According to DFT-r2SCAN, AlB2P3 (I-4m2) has a length of lattice vector a of 3.383 Å, a length of lattice vector c of 15.01 Å, a mass density of 2.735 g/cc, a mean nearest-neighbor separation of 2.063 Å and a mean P–neighbor distance (2 nearest neighbors) of 2.018 Å.

According to DFT-PBE, neutral antisite silicon on the titanium sublattice (Si_{Ti}) (site 2 of 3) in Ti3TaSi4 (Pmmm) (periodic cell with 32 atoms) has an electronic density of states near the Fermi level (within about 0.4 eV) of 0.577 states/eV per atom.

At the LAK level, neutral lithium at an interstitial site (Li_{i}) in YSeH (P-6m2) (24-atom simulation cell, with respect to the elemental phases) (remark: doubtful: it includes the strain energy of another functional's geometry) shows an energy of formation of 1.6 eV.

At the DFT-PBEsol level, ZrTiN2 (P4/mmm) (under +1.5% of biaxial strain in the (001) plane) shows an electronic density of states near the Fermi level (within about 0.4 eV) of 0.416 states/eV per atom.